In$_2$GaBNP$_3$ (space group P1) was studied in TPSS (remark: doubtful: it includes the strain energy of another functional's geometry), where its alloy formation enthalpy from the Cm parent compounds Ga$_3$BNP$_3$ and In$_3$BNP$_3$ equals -5.117 meV/atom.